First-principles data

transition-state theory on r2SCAN+rVV10 predicts that the reaction C (adatom) + Si (top layer) → C (top layer) + Si (adatom) (an adatom's exchange into the top layer) on clean Si(001)-2×1, strained by +1.5% in its plane (2.44 nm² cell) (remark: not checked against measurements; a bare dimer is flat rather than buckled in some state; on this stretched face a flat dimer may be lower) has a lg(k/s⁻¹), path start → TS, at 400 °C of 5.6, a lg(k/s⁻¹), path start → TS, at 600 °C of 7.3, a lg(k/s⁻¹), path start → TS, at 800 °C of 8.4 and a lg(k/s⁻¹), path start → TS, at 1000 °C of 9.2. transition-state theory on rev-vdW-DF2//r2SCAN+rVV10 gives the reaction MoO2Cl2 → MoO2Cl* + Cl* (dissociative adsorption) on uncovered monoclinic WO3(001) (1.08 nm² slab cell) (remark: r2SCAN+rVV10 missed its lab check on barriers) a log10[k(300 °C)/s⁻¹], starting from the adsorbed state of 7.3 and a log10[k(400 °C)/s⁻¹], starting from the adsorbed state of 7.9. transition-state theory on HSE06-D3(BJ)//r2SCAN+rVV10 with a CCSD(T) cluster correction predicts that the reaction SiHCl* → Si* + HCl(g) (elimination from an adsorbed fragment; the group's Cl leaves with one of its own H atoms) bridging neighbouring atoms of two dimers in one row (Ge and Ge) on H-terminated Si(001)-(2×1) with one monolayer of Ge on top, bare only at the reaction site (2.36 nm² slab cell) (remark: not checked against measurements) has a log10 of k in 1/s for the activated step at a temperature of 400 °C of -6.9, a log10 of k in 1/s for the activated step at a temperature of 600 °C of -2.1, a log10 of k in 1/s for the activated step at a temperature of 800 °C of 0.9 and a log10 of k in 1/s for the activated step at a temperature of 1000 °C of 3.0. transition-state theory on HSE06-D3(BJ)//r2SCAN+rVV10 predicts that the reaction Cl* + H* → HCl(g) (recombinative desorption) at neighbouring atoms of two dimers in one row (Si-Cl and Si-H) on otherwise H-saturated Si(001)-2×1 with in-plane strain ε∥ = −3.0% (2.22 nm² slab cell) (remark: r2SCAN+rVV10 missed its lab check on barriers; a state with two lone dangling bonds may have a lower, spin-polarized form; the products lie above the transition state; the saddle may be that of another motion) has a log10 of k in 1/s for the activated step at a temperature of 400 °C of -8.1, a log10 of k in 1/s for the activated step at a temperature of 600 °C of -2.9, a log10 of k in 1/s for the activated step at a temperature of 800 °C of 0.4 and a log10 of k in 1/s for the activated step at a temperature of 1000 °C of 2.7. transition-state theory on HSE06-D3(BJ)//r2SCAN+rVV10 gives the reaction SiH2* → SiH* + H* (decomposition of an adsorbed fragment; the group's H moves to a surface Ge atom that is bonded to its site) bridging neighbouring atoms of two dimers in one row (Ge and Ge) on otherwise clean Ge(001)-2×1, strained by −1.5% in its plane (2.48 nm² cell) (remark: r2SCAN+rVV10 missed its lab check on barriers) a log10 of k in 1/s for the activated step at a temperature of 300 °C of 3.1, a log10 of k in 1/s for the activated step at a temperature of 400 °C of 4.6 and a log10 of k in 1/s for the activated step at a temperature of 500 °C of 5.7. transition-state theory on rev-vdW-DF2//r2SCAN+rVV10 gives the reaction O-H* + TaCl5 → O-TaCl4* + HCl (first ligand exchange) on hydroxylated monoclinic HfO2(001), with 7.6 bridging OH per nm² (1.06 nm² cell) (remark: r2SCAN+rVV10 missed its lab check on barriers; a lower path may exist) a log10[k(100 °C)/s⁻¹], starting from the adsorbed state of 5.4, a log10[k(200 °C)/s⁻¹], starting from the adsorbed state of 6.9, a log10[k(300 °C)/s⁻¹], starting from the adsorbed state of 7.9 and a log10[k(400 °C)/s⁻¹], starting from the adsorbed state of 8.7. transition-state theory on ωB97M-V//r2SCAN+rVV10 gives the reaction NH2* + H* → NH3(g) (recombinative desorption) at two neighbouring top atoms (Ga-NH2 and Ga-H) on biaxially strained (−3.0%) GaN(0001) with H termination outside the reaction site (fractional H surface coverage 0.75, slab supercell with 0.99 nm² surface area per side) (remark: r2SCAN+rVV10 missed its lab check on barriers; the products lie above the transition state; the surface rearranged as it relaxed) a log10 of k in 1/s for the activated step at a temperature of 700 °C of 3.6, a log10 of k in 1/s for the activated step at a temperature of 900 °C of 5.3 and a log10 of k in 1/s for the activated step at a temperature of 1100 °C of 6.6. transition-state theory on ωB97M-V//r2SCAN+rVV10 predicts that the reaction O-H* + AlMe2(OiPr) → O-AlMe(OiPr)* + CH4 (first ligand exchange) on hydroxylated hexagonal La2O3(0001), with 10.0 OH per nm² (1.20 nm² cell) (remark: r2SCAN+rVV10 missed its lab check on barriers; a higher saddle may lie on the way) has a log10[k(100 °C)/s⁻¹], starting from the adsorbed state of 0.8, a log10[k(200 °C)/s⁻¹], starting from the adsorbed state of 3.2, a log10[k(300 °C)/s⁻¹], starting from the adsorbed state of 4.8 and a log10[k(400 °C)/s⁻¹], starting from the adsorbed state of 5.9. transition-state theory on ωB97M-V//r2SCAN+rVV10 predicts that the etch step (*N)2(*NH)Si(NH2) + HF(g) + HF(g) → (*N)2(*NH)SiF + HF(g) + NH3(g) (HF replacing NH2, with a second HF as the proton's relay) on β-Si3N4 (0001) slab with 6.0 surface NH2 and 6.0 surface NH per square nanometer (lateral cell area of 1.50 nm²) (remark: r2SCAN+rVV10 missed its lab check on barriers; a higher saddle may lie on the way; the saddle covers only a later part of the step) has a log10 k (k in s⁻¹) at 25 °C, starting from an intermediate of -6.8, a log10 k (k in s⁻¹) at 250 °C, starting from an intermediate of 1.6 and a log10 k (k in s⁻¹) at 600 °C, starting from an intermediate of 6.1. transition-state theory on HSE06-D3(BJ)//r2SCAN+rVV10 predicts that the reaction O-H* + O-WCl4* → (O)2WCl3* + HCl (later ligand exchange; following O-H* + WCl5 → O-WCl4* + HCl; the grafted W is bonded to one O of the surface) on hydroxylated α-Al2O3(0001) surface (15.3 bridging OH nm⁻²) (1.37 nm² slab cell) (remark: r2SCAN+rVV10 missed its lab check on barriers) has a log10 of k in 1/s for the activated step at a temperature of 100 °C of 4.4, a log10 of k in 1/s for the activated step at a temperature of 200 °C of 6.1, a log10 of k in 1/s for the activated step at a temperature of 300 °C of 7.2 and a log10 of k in 1/s for the activated step at a temperature of 400 °C of 8.0. transition-state theory on rev-vdW-DF2//r2SCAN+rVV10 gives the reaction WF4* → WF3* + F* (further dissociation; following WF6 → WF5* + F* and then WF5* → WF4* + F*; the grafted W is bonded to three Ru of the surface) on Ru(0001) clean surface (1.01 nm² slab cell) (remark: not checked against measurements) a log10 of k in 1/s for the activated step at a temperature of 100 °C of -1.2, a log10 of k in 1/s for the activated step at a temperature of 200 °C of 1.8, a log10 of k in 1/s for the activated step at a temperature of 300 °C of 3.8 and a log10 of k in 1/s for the activated step at a temperature of 400 °C of 5.2. transition-state theory on rev-vdW-DF2//r2SCAN+rVV10 predicts that the reaction O-ZrCl3* + H2O + H2O → O-ZrCl2(OH)* + HCl + H2O (co-reactant's ligand exchange; following O-H* + ZrCl4 → O-ZrCl3* + HCl; the grafted Zr is bonded to one O and one OH of the surface) on hydroxylated (101) surface of α-cristobalite SiO2, 4.9 OH nm⁻², all single silanols (1.63 nm² slab cell) (remark: r2SCAN+rVV10 missed its lab check on barriers; the products lie above the transition state) has a log10[k(100 °C)/s⁻¹], starting from the adsorbed state of -0.5, a log10[k(200 °C)/s⁻¹], starting from the adsorbed state of 2.5, a log10[k(300 °C)/s⁻¹], starting from the adsorbed state of 4.6 and a log10[k(400 °C)/s⁻¹], starting from the adsorbed state of 6.0. transition-state theory on HSE06-D3(BJ)//r2SCAN+rVV10 gives the etch step *Ga + *OH + HBr(g) → *Ga-Br + H2O(g) (HBr turning OH into H2O) on GaAs(110), with one OH on each top Ga and one H on each top As (lateral cell area of 1.35 nm²) (remark: not checked against measurements; a higher saddle may lie on the way; the saddle covers only a later part of the step; the surface is metastable, as it has a lower form) a log10 of the first-order rate constant for the step from the initial state, in s⁻¹, at 25 °C of 10.6, a log10 of the first-order rate constant for the step from the initial state, in s⁻¹, at 250 °C of 11.2 and a log10 of the first-order rate constant for the step from the initial state, in s⁻¹, at 600 °C of 11.6. transition-state theory on HSE06-D3(BJ)//r2SCAN+rVV10 gives the reaction OH* + CF3COOH → O2CCF3* + H2O (surface group's replacement) on hydroxylated rutile SnO2(110) (4.7 terminal OH nm⁻², 4.7 bridging OH nm⁻²) (1.29 nm² slab cell) (remark: not checked against measurements; sensitive to the slab's thickness) a log10[k(300 °C)/s⁻¹], starting from the adsorbed state of 3.4 and a log10[k(400 °C)/s⁻¹], starting from the adsorbed state of 4.7. transition-state theory on rev-vdW-DF2//r2SCAN+rVV10 predicts that the reaction RuO4 → RuO3* + O* (dissociative adsorption) on Pt(111) clean surface (1.07 nm² slab cell) (remark: r2SCAN+rVV10 missed its lab check on barriers; a structure isn't fully relaxed; its electronic state is in doubt) has a log10[k(100 °C)/s⁻¹], starting from the adsorbed state of 3.8, a log10[k(200 °C)/s⁻¹], starting from the adsorbed state of 5.6, a log10[k(300 °C)/s⁻¹], starting from the adsorbed state of 6.8 and a log10[k(400 °C)/s⁻¹], starting from the adsorbed state of 7.6. transition-state theory on r2SCAN+rVV10 predicts that the ligand transfer Cl* + Hacac → acac* + HCl, which hands acac to a top Cu atom (originally bonded to 3 Cl) on CuCl(110) slab (lateral cell area of 1.60 nm²) (remark: this method missed its lab check on barriers; a lower path may exist; the products lie above the transition state; the whole slab distorted, so it may not be the real surface) has a log10 of the kinetic constant in s⁻¹ for the adsorbed molecule passing over the barrier at 150 °C of -2.5, a log10 of the kinetic constant in s⁻¹ for the adsorbed molecule passing over the barrier at 250 °C of 0.8 and a log10 of the kinetic constant in s⁻¹ for the adsorbed molecule passing over the barrier at 350 °C of 3.0.